DFT results

crystal, symmetry, theory, shear modulus [GPa], E-modulus [GPa], Poisson's ratio (μ), density [g/cm3], K [GPa], universal anisotropy index A^U
SnAu2Dy2, P42/mnm, DFT (r2SCAN), 37.8, 99.2, 0.31, 12, 86.4, 0.39